DFT results

AgAsS (space group Pnma, No. 62) / HSE06 + SOC / intrinsic a-axis conductivity per unit relaxation time (σa/τ) at T = 300 K: 5.8e-06 ×10¹⁸ per Ω m s / intrinsic a-axis conductivity per unit relaxation time (σa/τ) at T = 600 K: 0.0055 ×10¹⁸ per Ω m s / intrinsic a-axis conductivity per unit relaxation time (σa/τ) at T = 900 K: 0.076 ×10¹⁸ per Ω m s / ratio of b-axis electrical conductivity to relaxation time at 300 K without doping: 4.4e-05 ×10¹⁸ per Ω m s / ratio of b-axis electrical conductivity to relaxation time at 600 K without doping: 0.042 ×10¹⁸ per Ω m s / ratio of b-axis electrical conductivity to relaxation time at 900 K without doping: 0.54 ×10¹⁸ per Ω m s
BeZn3Se4 (space group P-43m, No. 215), electrons as charge carriers / HSE06 + SOC / maximum power factor divided by relaxation time at 300 K: 1.6 ×10¹⁰ W/(m K² s) / maximum power factor divided by relaxation time at 600 K: 4.5 ×10¹⁰ W/(m K² s) / maximum power factor divided by relaxation time at 900 K: 8.0 ×10¹⁰ W/(m K² s)